Simulation summary

| compound | space group | functional | calculated electronic band gap [eV] |
|---|---|---|---|
| Na3TaSe4 | I-42m | DFT-HSE06 | 3.1 |